crystal; symmetry; system; theory; remark; result
cubic Cu4As6N12O; I-43m, No. 217; -; MS1; -; largest spin moment on one atom 0.597 μB
monoclinic Sr2FeNbO6 (strontium iron niobate); C2/m, No. 12; +2.4% uniaxial strain along [010], other dimensions held; HSE06; not the ground state; "largest spin moment on one atom 4.189 μB; energy relative to the unstrained cell 6.270 meV/atom; uniaxial stress, positive in tension 6.657 GPa"